Relaxed structures from a DFT study of an adlayer of atomic H on Al-terminated D023-ZrAl3(110)

They can include metastable forms and reference structures, such as a clean host or a free molecule. Learned potentials proposed many of the starting structures, and made any amorphous part.

A slab (Al66H35Zr18), relaxed in rev-vdW-DF2 with the first 48 atoms held:
119
Lattice="12.1265 0 0 -0.2084 12.1247 0 0 0 25" pbc="T T F"
Al 6.063 0 6
Al 0.993 1.01 6
Al 8.05 2.021 6
Al 2.979 3.031 6
Al 10.036 4.042 6
Al 4.966 5.052 6
Al -0.104 6.062 6
Al 6.952 7.073 6
Al 1.882 8.083 6
Al 8.938 9.094 6
Al 3.869 10.104 6
Al 10.925 11.114 6
Al 3.529 0.505 7.417
Zr 10.662 1.439 7.417
Zr 5.437 2.602 7.417
Al 0.444 3.537 7.417
Al 7.502 4.546 7.417
Zr 2.508 5.481 7.417
Zr 9.41 6.644 7.417
Al 4.416 7.579 7.417
Al 11.474 8.588 7.417
Zr 6.481 9.523 7.417
Zr 1.256 10.685 7.417
Al 8.389 11.62 7.417
Al 6.063 0 8.834
Al 0.993 1.01 8.834
Al 8.05 2.021 8.834
Al 2.979 3.031 8.834
Al 10.036 4.042 8.834
Al 4.966 5.052 8.834
Al -0.104 6.062 8.834
Al 6.952 7.073 8.834
Al 1.882 8.083 8.834
Al 8.938 9.094 8.834
Al 3.869 10.104 8.834
Al 10.925 11.114 8.834
Zr 3.451 0.581 10.25
Al 10.584 1.516 10.25
Al 5.515 2.525 10.25
Zr 0.522 3.46 10.25
Zr 7.423 4.623 10.25
Al 2.43 5.558 10.25
Al 9.488 6.567 10.25
Zr 4.495 7.502 10.25
Zr 11.396 8.665 10.25
Al 6.403 9.599 10.25
Al 1.334 10.608 10.25
Zr 8.467 11.543 10.25
Al -0.096 6.039 11.517
Al 1.887 8.089 11.501
Al 3.894 10.143 11.499
Al 6.136 0.038 11.568
Al 9.967 4.005 11.563
Al 0.935 0.946 11.661
Al 8.038 2.028 11.692
Al 3.002 3.064 11.68
Al 4.936 4.982 11.661
Al 7.048 7.094 11.683
Al 8.896 9.092 11.748
Al 10.92 11.176 11.724
Al 3.288 0.702 13.085
Zr 5.488 2.489 13.12
Al 0.686 3.31 13.097
Al 7.335 4.686 13.055
Zr 2.432 5.609 13.099
Al 4.747 7.252 13.132
Al 11.272 8.863 13.116
Al 8.438 11.562 13.062
Zr 10.575 1.58 13.167
H 11.278 5.541 13.229
Zr 9.632 6.564 13.178
Zr 6.326 9.59 13.176
Zr 1.394 10.56 13.191
H 4.849 10.873 13.496
H 1.087 6.982 13.577
H 2.792 9.224 13.552
H 4.869 0.931 14.251
H 1.012 4.778 14.259
H 4.845 8.795 14.306
H 0.624 9.138 14.343
H 11.122 3.179 14.354
Al 9.543 3.996 14.375
H 3.236 6.984 14.387
H 11.086 7.399 14.358
Al 7.984 1.891 14.572
Al 5.03 4.978 14.633
H 10.528 9.555 14.596
Al 6.006 11.968 14.649
Al 1.102 0.994 14.661
Al 2.921 3.041 14.662
Al 7.057 6.818 14.706
H 7.011 8.582 14.693
Al 8.76 9.188 14.693
H 0.382 11.263 14.708
H 11.447 0.977 14.789
H 6.466 2.615 14.81
H 4.692 3.156 14.765
H 3.166 4.867 14.759
H 8.877 7.405 14.764
Al 1.986 8.11 14.816
Al 10.745 11.327 14.755
H 9.612 1.407 14.873
H 9.835 5.572 14.924
Al 3.793 10.192 14.86
H 2.244 10.893 14.941
Al 0.041 6.12 14.969
H 6.531 10.371 14.961
H 8.555 3.328 15.6
H 7.345 0.611 15.707
H 4.614 11.343 15.809
H 0.932 7.423 15.926
H 3.146 8.89 15.886
H 5.058 5.077 16.225
H 1.203 0.939 16.252
H 2.79 3.032 16.252
H 11.807 5.306 16.283
H 7.082 6.796 16.3
H 8.761 9.379 16.271
H 10.602 11.279 16.337
